DFT results

2H-tin(IV) sulfide was studied in HSE06+D3, where its volume equals 23.3 Å³/atom. Within hybrid DFT (HSE06), the strontium platinum tungsten oxide SrPtWO6 (P312, No. 149) is found to have an energy of formation of -1.86 eV/atom. Within SevenNet-l3i5 (machine-learned potential), the cesium potassium bromide CsK2Br3 (I4/mmm, No. 139) is found to have an elastic Debye temperature of 111.9 K. Within DFT (LDA), Sc4InN5 (I4/m) (remark: doubtful: it includes the strain energy of another functional's geometry) is found to have an energy of formation of -1.84 eV/atom. HfTaNbIr (F-43m) was studied in DFT (LDA), where its energy of formation equals -0.45 eV/atom. the indium gallium aluminum nitride InGaAlN3 (P3m1, No. 156) was studied in DFT (r2SCAN), where its volume equals 12.4 Å³/atom. Within r²SCAN+D4, the magnesium cadmium fluoride MgCd3F8 (Immm, No. 71) is found to have a lowest optical phonon at the zone centre (negative if imaginary) of 14.28 cm⁻¹, a mean electronic relative permittivity of 2.317 and a long-wavelength refractive index (mean over directions) of 1.522. Within PET-OMat-S (machine-learned potential), Ti3Pt3PbSi2 (Imm2) is found to have a shear modulus (Hill average) of 63.11 GPa, a Young's modulus (Hill average) of 165.7 GPa, a Poisson's ratio (Hill average) of 0.313, a longitudinal speed of sound in a polycrystal of 4.824 km/s, a transverse speed of sound in a polycrystal of 2.517 km/s and an elastic Debye temperature of 317.7 K. Cd2Zn3S2Se3 (R3m) (+2% biaxial strain in the (11-20) plane) was studied in Stillinger-Weber (force field) (remark: without LO-TO splitting), where its top optical phonon equals 418 cm-1. Ta2NbGa2 intermetallic (P4/mbm, No. 127) was studied in DFT-PBEsol, where its elastic constant C33 equals 293.7 GPa, its elastic constant C44 equals 145.0 GPa, its Poisson's ratio (Hill average) equals 0.254, its longitudinal speed of sound in a polycrystal equals 5.349 km/s, its transverse speed of sound in a polycrystal equals 3.072 km/s and its elastic Debye temperature equals 400.8 K. the strontium lead titanium oxide SrPbTi2O6 (Pmm2, No. 25) was studied in PET-OMat-S (machine-learned potential) (remark: doubtful: it relaxed to a cell whose proportions differ from the given one's by over 8%), where its lowest optical phonon at the zone centre (negative if imaginary) equals 72.40 cm⁻¹, its mean lattice thermal conductivity at 300 K equals 3.546 W/(m K) and its mean lattice thermal conductivity at 300 K with a single isotope of each element equals 3.554 W/(m K). As1 F4 K1 (C2, No. 5) was studied in DFT (r2SCAN), where its energy of formation equals -2.56 eV/atom.